Computed values

PbSi5N8 (R-3m) by DFT (r2SCAN) -> harmonic average of the effective mass of holes over crystal directions 0.955 m0